BaCu (space group P63/mmc), +3.6% biaxial strain in the (11-20) plane
functional: DFT-LDA
calculated band gap: 0.00 eV

Al6PAs3Sb2 (space group P3m1), at p = 2 GPa
functional: r2SCAN meta-GGA
hole effective mass (harmonic mean over directions): 0.291 m₀

ordered Cd0.5Zn0.5O (space group P-4m2), [110], [001] shear strain component = +3%
functional: DFT-LDA
calculated band gap: 0.00 eV

Ag2CuAl (space group P4/mmm), at 8 GPa
functional: EAM (force field)
remark: without LO-TO splitting
highest optical phonon frequency at Γ: 301 cm-1

Cd2Si2Sb3I3 (space group Cm)
functional: r2SCAN meta-GGA
D(E) averaged from about 0.2 eV below to about 0.2 eV above EF: 0.289 states/eV per atom

strontium cerate (SrCeO3) (space group P3m1)
functional: DFT (PBE)
hole effective mass (harmonic mean over directions): 3.067 m₀
G_Hill: 25.72 GPa
Young's modulus (Voigt–Reuss–Hill average): 71.09 GPa
elastic stiffness coefficient c11: 167.8 GPa
elastic stiffness coefficient c12: 121.8 GPa

CaGa2H2 (space group P-3m1)
functional: PET-OMat-S (machine-learned potential)
atomic volume: 14.4 A^3/atom

ordered InSe0.5S0.5 (space group P-6m2)
functional: PET-OMAD-S+D3(BJ) (machine-learned potential)
atomic volume: 26.1 A^3/atom

Cr2CN (space group R-3m), no spin
functional: AM05
D(E) averaged from about 0.2 eV below to about 0.2 eV above EF: 1.385 states/eV per atom
⟨vF⟩: 2.169 10⁵ m/s

ordered Sn0.2Si0.8 (space group C2/m)
functional: DFT-LDA
D(E) averaged from about 0.2 eV below to about 0.2 eV above EF: 0.199 states/eV per atom

BiSbSe3, ultrathin sheet, -2% uniaxial strain along the shortest lattice vector
functional: DFT-LDA
strain energy: 2.458 meV/atom
uniaxial membrane stress (negative in compression): -1.400 N/m

hexagonal diamond (carbon)
functional: HSE06@PBE
calculated band gap: 4.34 eV
experimental value: C (phase not stated): band gap = 5.2 eV